First-principles data

1. In3AsP2 in Cmc21: GFN1-xTB (tight binding) volume per atom 27 Å³ per atom